First-principles data

hydroxylated α-cristobalite SiO2(101) (single silanols, 4.9 OH/nm²), reaction O-SiH2(SiH3)* + H2O → O-SiH2(OH)* + SiH4 (co-reactant's ligand exchange; following O-H* + Si3H8 → O-SiH2(SiH3)* + SiH4; the grafted Si is bonded to one O of the surface), slab area 1.63 nm² per cell by r2SCAN+rVV10 (remark: this method missed its lab check on barriers) → intrinsic activation energy (adsorbed state to transition state) 1.50 eV, barrier height measured from the separated reactants 0.77 eV, reverse activation energy relative to the adsorbed products 2.46 eV